First-principles data

Si(100)-(2×1):H with H–Si–Si–H dimers, O atom (in C2HF3O2; bonded to C, and to Si of the surface) of reacted CF3COOH (inserted into a surface Si-Si bond), adsorbate coverage of 0.85 per nm² by PBEsol ΔSCF on r2SCAN+rVV10 geometries (remark: other products may be lower) => O 1s XPS binding energy referred to the vacuum level of the surface before adsorption and calibrated to a single measured peak 536.80 eV
the gas-phase ligand exchange HfCl4 + SiH3N(CH3)2 → Hf(N(CH3)2)Cl3 + SiH3Cl by ωB97X-D3(BJ) => length of the reacting Hf–Cl bond in the first reactant 2.31 Å, Mayer bond order of the first reactant's reacting hafnium–chlorine bond 1.17, q(Hf) (Hirshfeld, reactant 1) 0.66 e, Si–N bond length (reacting bond, second reactant) 1.72 Å, Si–N Mayer bond order in the second reactant (reacting bond) 1.11, Hirshfeld partial charge on the Si atom of the second reactant 0.34 e
silicon-rich amorphous SiN:H containing 13 at.% hydrogen (modeled as Si52N56H16), reaction Si-N + H2 → Si-H + H-N of one molecule with one Si-N bond, lowest obtained in a survey of bonds of the same type by r2SCAN+rVV10 (remark: barely checked against measurements; the glass is a bond-switching model; probably about 0.2 eV too low, to judge by coupled cluster on molecules) => transition-state energy relative to the gas-phase molecule and pristine glass 1.21 eV
HfO2 (space group #29), Vac_{O}, charge -1, spin 1/2, on the O site with 4 Hf at a mean 2.18 Å, about C1 symmetry, nucleus: Hf with 7 O at 2.03 to 2.26 Å, 5.86 Å from the atom with the most spin by PBEsol on HSE06 geometries (remark: hardly checked against measurements for such a metal; the electron may be partly the host's own; the orbital term is left out, and may be large; the isotropic part lacks core polarization) => ¹⁷⁷Hf isotropic hyperfine parameter a_iso 11.8 MHz, axial hyperfine constant b of hafnium-177 with A∥ = a + 2b 0.44 MHz
OH-terminated amorphous SiO2 (4.1 OH nm⁻²), gain peak (mostly the N-C stretch of CH3 bonded to N) in the infrared difference spectrum (after less before, reacting groups only, field normal to the surface, 20 cm-1 line width) of the step O-H* + Hf(NEtMe)4 → O-Hf(NEtMe)3* + HNEtMe, supercell cross-section 1.5 nm² by r2SCAN+rVV10 (remark: not checked against measurements; one small patch, and a learned potential made the glass; the product may have lower forms) => per-cell gain in infrared absorption intensity, given as that of one equally tall line 26 km/mol
amorphous InGaZnO4, O atom (bonded to 1 In, 1 Ga and 1 Zn; 3.99 Å from the defect) at an O vacancy holding one H (charge -1; as H on metal; the missing O was bonded to 2 Ga and 1 Zn; nearest metals In at 2.0 Å, In at 2.1 Å, In at 2.4 Å, Ga at 2.8 Å and Ga at 3.5 Å) by DFT-r2SCAN (remark: such values missed their lab check; a learned potential made the glass; it may ionize in a larger cell; metals trap two of the electrons, and in HSE06 such forms are almost never as stable as charge +1) => nuclear quadrupole coupling constant C_Q of ¹⁷O 4.80 MHz, η_Q 0.43
2H-MoSe2, B_{Mo} by DFT-HSE06 (remark: not checked against measurements) => lowest stable charge state -2 e
amorphous HfO2 film with Ti3AlC(001) top and bottom electrodes, Ti atom (bonded to 2 C at 2.04 to 2.08 Å and 4 Al at 2.79 to 3.10 Å; 4.1 Å into the electrode from the electrode's outer plane) in a stack by PBEsol ΔSCF on r2SCAN geometries (remark: atoms' shifts narrowly missed their lab check; one small model of the interface; the stack's own moments are left out) => binding energy of the titanium 2p3/2 core level from the Fermi energy, calibrated using one experimental line 454.65 eV, ΔBE (Ti 2p, vs. electrode-interior mean) 0.03 eV, initial-state Ti 2p binding-energy shift with respect to the average line position in the electrode interior 0.03 eV, screening part of the Ti 2p XPS chemical shift, measured from the mean peak position inside the electrode 0.00 eV
gas-phase dissociative ionization e⁻ + Ge(OEt)2 → Ge(OEt)⁺ + OEt + 2 e⁻ by r2SCAN-D4//ωB97X-D3(BJ) (remark: not checked against measurements; a structure keeps a stray imaginary mode) => thermochemical onset at 0 K 10.20 eV
gaseous BClBr, name: bromochloroboron by ωB97M-V//ωB97X-D3(BJ) (remark: not checked against measurements) => vertical ionization potential 8.48 eV, electron affinity (vertical) 0.84 eV, adiabatic electron affinity (AEA) 1.57 eV, VDE of the anion 2.43 eV
clean anatase TiO2(101), Cl atom (in Cl3MoO; bonded to Mo; Cl-Mo 2.29 Å) of reacted MoOCl4 (split into Cl3MoO (on O and Ti) and Cl (on Ti)), adsorbate coverage of 0.86 per nm² by r2SCAN ΔSCF on r2SCAN+rVV10 geometries (remark: its lab check passed, but had no case like this; other products may be lower) => Cl 2p3/2 XPS binding energy referred to the vacuum level of the surface before adsorption and calibrated to a single measured peak 204.17 eV
4H-SiC (space group P63mc), interstitial N next to interstitial N, 4H polytype, charge -2, Cs symmetry, atom: the other of the defect's two N, with 1 C and 3 Si as neighbours by DFT-r2SCAN (remark: further local modes may be missing) => ω_E (stiffest axis, all other atoms clamped) 922 cm-1, Einstein wavenumber along the intermediate principal axis (all other atoms fixed) 742 cm-1, Einstein-oscillator wavenumber ν̃_E for one atom vibrating along its axis of smallest force constant in an otherwise rigid lattice 687 cm-1